DFT results

formula  case  functional  remark  segregation energy at the preferred site with respect to the substitutional position in bulk Al (negative = exothermic) [eV]
Hg impurity at the Σ9 (221)[1-10] symmetric tilt grain boundary in face-centered cubic Al  one solute atom per 0.96 nm²  r²SCAN  this method missed its lab check  -0.49